First-principles data

LaIr5 on GaN(0001)
functional: r2SCAN with HSE06 band edges
remark: this method failed its lab check
Schottky barrier height for electrons: -0.42 eV
Schottky barrier height for holes: 3.57 eV

fcc Cu(111) on tetragonal PdS(110)
functional: r2SCAN+rVV10
shortest nearest-neighbour distance across the interface: 2.19 Å
interface dipole potential: -0.83 eV

Pt3Zn on Si(111)
functional: r2SCAN with HSE06 band edges
remark: this method failed its lab check
Schottky barrier height for electrons: 0.70 eV
Schottky barrier height for holes: 0.42 eV

PdSi contact on Si(110), with B segregation
functional: r2SCAN
interface energy: 1.08 J/m2

P-3m1 SrMg2Bi2(0001) on Fm-3m HfO2(111)
functional: r2SCAN+rVV10 with HSE06 band edges
valence band lineup (film measured from the substrate): 4.88 eV
conduction band lineup (film measured from the substrate): 0.01 eV

largely disordered La3Cr/a-HfO2 gate stack, with 7 interfacial O atoms per nm²
functional: r2SCAN with HSE06 band edges
remark: a learned potential made the glass; doubtful
Schottky barrier height for holes: 4.582 eV

RuAl(110)/single-layer ZrS2
functional: r2SCAN+rVV10 with HSE06 band edges
remark: the sheet didn't stay whole; this method failed a lab check: a barrier's change between two contacts, against spectra
Schottky barrier height for electrons: 0.595 eV
Schottky barrier height for holes: 1.391 eV

crystalline AlTc/a-HfO2 gate stack
functional: r2SCAN
remark: a learned potential made the glass
Φ_m of the separated electrode: 4.529 eV
unrelaxed W_sep: 2.399 J/m2